Simulation summary

PET-OMat-S (machine-learned potential) run on CoNi₂ in I4₁/amd finished: shear modulus (Hill average) = 95.90 GPa, Young's modulus (Hill average) = 245.9 GPa, elastic constant C11 = 265.4 GPa, elastic constant C12 = 141.6 GPa, elastic constant C13 = 153.2 GPa, elastic constant C33 = 267.1 GPa
DFT-HSE06 run on In2AlSb3 in Pmmn, (100) surface, 10.0 Å film finished: work function = 4.25 eV
HSEsol run on (001)-oriented CaZnSn surface in Pnma, 7.9 Å slab (remark: doubtful: it includes the strain energy of another functional's geometry) finished: surface energy = 0.92 J/m²
HISS run on (110)-oriented Y₃Cu₄Zn₂ surface in C2/m, 7.8 Å slab (remark: doubtful: it includes the strain energy of another functional's geometry) finished: surface energy = 1.24 J/m²
DFT-r2SCAN run on MgB₂C₂ in Pnnm finished: volume = 9.2 Å³ per atom
HSE06+D3(BJ) run on ordered SiSbTe₀.₅S₂.₅ in P1 (remark: doubtful: it includes the strain energy of another functional's geometry) finished: energy of mixing from SiSbTe3 and SiSbS3 in the R-3 structure = 5.864 meV/atom
DFT-HSE06 run on Sr2CuGa in R3m finished: density of states within about 0.4 eV of the Fermi level = 0.641 states/eV per atom
DFT-r2SCAN run on (001)-oriented AgAl surface in Fd-3m, 4.0 Å slab (remark: doubtful: the k-mesh, or the interpolation on it, may be too coarse) finished: density of states within about 0.2 eV of the Fermi level = 0.409 states/eV per atom
BLYP run on Ca₃Mg₂In₂ in Immm finished: lowest optical phonon at the zone centre (negative if imaginary) = 38.40 cm⁻¹
DFT-PBEsol run on gamma-YPS in P2₁/c, Ti-for-Y substitution, substituted fraction x = 1/8 (remark: doubtful: the cell isn't fully relaxed) finished: net spin moment of the cell = 1 μB, largest spin moment on one atom = 0.713 μB
DFT-HSE06 run on WCr₃ in Fm-3m (remark: doubtful) finished: mean Fermi velocity = 3.272 10⁵ m/s
DFT-PBEsol run on Au3Ag2In4 in P3m1, (11-20) surface, 9.0 Å film finished: work function = 4.43 eV
DFT-r2SCAN run on In₄Ga₃As₄Sb₃ in R3m, Te-for-As substitution (next to 4 Ga), with 8.33% tellurium finished: lattice constant a = 4.373 Å, lattice constant c = 74.36 Å, change in volume per atom = 1.839 %
DFT-r2SCAN run on Au8In in C2/m (remark: doubtful: it includes the strain energy of another functional's geometry) finished: energy of formation = -0.05 eV per atom
LDA+U run on (001)-oriented perovskite InCrO₃ surface, 5.2 Å slab (remark: not the ground state) finished: electron affinity = 4.96 eV
WC run on ScPtSn in P-62m finished: energy of formation = -1.05 eV per atom
vdW-DF-cx run on (11-20)-oriented Au₂SnSb surface in R3m, 4.1 Å slab finished: work function = 4.56 eV
SevenNet-0 (machine-learned potential) run on MnFe₃ in P6₃/mmc finished: volume = 10.7 Å³ per atom
DFT-HSE06 run on ordered W₀.₈Mo₀.₂C in P-6m2 finished: elastic constant C33 = 1047 GPa, elastic constant C44 = 333.3 GPa, Poisson's ratio (Hill average) = 0.205
optB86b-vdW run on Mg₃SnSTe₃ in Cm finished: median energy of the optical transitions = 3.296 eV
BLYP run on LaY4Se5 in R-3m, neutral H interstitial, 30-atom cell, from the pure elements (remark: doubtful: it includes the strain energy of another functional's geometry) finished: defect formation energy = 0.04 eV
DFT-PBEsol run on Ag₂PdF₄, (010) surface slab, about 9 Å thick, orientation given in the ordered crystal's axes, with bromine in place of the outermost fluorine finished: electron affinity = 4.62 eV
r2SCAN+D3(BJ) run on InAl3N4 in P21, Si substituting for N (site 1 of 4), 1 in 16 (remark: doubtful: it includes the strain energy of another functional's geometry) finished: substitution energy = 7.21 eV
DFT-PBEsol run on Pr2O2S in P-3m1 finished: computed band gap = 0.00 eV
DFT-r2SCAN run on Zr₈N₃O₂ in C2/m, Sn-for-Zr substitution (next to 2 N and 2 O), substituted fraction x = 1/16 finished: lattice constant a = 10.54 Å, lattice constant b = 6.600 Å, lattice constant c = 5.619 Å, mean distance from the doped site to its 4 nearest neighbours = 2.593 Å, change in volume per atom = 1.244 %
DFT-PBEsol run on (010)-oriented PdNiSn₄ surface in P2₁/c, 3.5 Å slab finished: density of states within about 0.2 eV of the Fermi level = 0.767 states/eV per atom
DFT-HSE06 run on montebrasite (LiHAlPO₅), Sb-for-P substitution, substituted fraction x = 1/4 finished: computed widest gap near the Fermi level = 5.740 eV, computed gap between filled and empty levels = 5.740 eV
r2SCAN+SOC run on NbC (columbium carbide) in P6₃/mmc, vanadium-for-Nb substitution (site 1 of 2), substituted fraction x = 1/24 finished: substitution energy = 0.75 eV
vdW-DF2 run on ScZrRh2 in P4/mmm, Hf substituting for Sc, 1 in 8 finished: density of states within about 0.4 eV of the Fermi level = 0.859 states/eV per atom
DFT-r2SCAN run on Ni₆TiSi₂Ge₂ in Amm2 finished: density = 7.428 g/cm³, mean distance to the nearest neighbour = 2.300 Å, lattice constant a = 3.514 Å, lattice constant b = 6.636 Å, lattice constant c = 11.53 Å, mean distance from Ge to its 6 nearest neighbours = 2.370 Å
r2SCAN+rVV10 run on LiAg3Ru2O6 in C2/m, (010) surface, 8.9 Å film (remark: doubtful: it includes the strain energy of another functional's geometry) finished: surface energy = 1.77 J/m²
DFT-PBEsol run on Sc₆Se₂S₃ in C2/m, P-for-S substitution (site 2 of 2), substituted fraction x = 1/9 finished: density of states within about 0.4 eV of the Fermi level = 0.491 states/eV per atom